Computed values

formula; system; method; remark; min E_seg vs. substitutional solute in bulk TaN (E_seg < 0: segregation favored) [eV]
Si_Ta at the (10-11) twin boundary of WC-type TaN; one solute per 0.90 nm² of boundary area; DFT (r2SCAN); not checked against measurements; -1.33